We ran HSE on the neutral lithium self-interstitial in ordered Cs₀.₆Li₀.₄Br [#44] (calculated in a cell of 30 atoms) and found that its calculated width of the largest electronic gap close to E_F is 4.503 eV, its calculated ε(lowest unoccupied) − ε(highest occupied) is 0.274 eV, its net spin magnetic moment per cell is 1 μ_B and its largest atomic spin magnetic moment is 0.107 μ_B.
When ordered In₀.₆₂₅Ga₀.₃₇₅S [#8] is calculated with HSE06+D3(BJ), the calculated band gap E_g is 1.72 eV.
When a (101̄0) slab of WTi₂O₆ [#162] (12.9 Å slab) is calculated with HSEsol, the total magnetic moment per atom is 0.22 Bohr magnetons per atom.
We ran r²SCAN on Ta3NbSn8 [P422] and found that its ΔH_f is 0.01 eV atom⁻¹.